DFT results

Q: What does r²SCAN give for Mn2Pd8Te (C2/m)?
A: The bulk modulus B is 149 GPa.

Task: estimate the r²SCAN result for LaRh₆Bi₄ (#187).
Answer: bulk modulus B 139 GPa

Task: estimate the r²SCAN+rVV10 result for SrCaN (P3m1).
Answer: bulk modulus B 32 GPa

Q: What does r²SCAN give for Y4Se7S (P1)?
A: The bulk modulus B is 75 GPa.

Q: What does r²SCAN+rVV10 give for ordered Ba₀.₅Ca₀.₅Sb₂ (#6)?
A: The bulk modulus B is 36 GPa.

Task: estimate the r²SCAN result for Er₂Fe₂Si₂C (#12).
Answer: bulk modulus B 113 GPa

Task: estimate the r²SCAN result for Zr₆Bi₂P (#189).
Answer: bulk modulus B 113 GPa

Q: What does r²SCAN give for cubic cadmium peroxide?
A: The bulk modulus B is 126 GPa.

Q: What does r²SCAN give for TiTa3Nb (C2/m)?
A: The bulk modulus B is 176 GPa.

Task: estimate the r²SCAN+U result for SrFeP₂O₇ (#14).
Answer: bulk modulus B 70 GPa

Q: What does r²SCAN+rVV10 give for SrBiAuTe₃ (#11)?
A: The bulk modulus B is 37 GPa.

Task: estimate the r²SCAN result for SrCu₃Ga₂ (#63).
Answer: bulk modulus B 77 GPa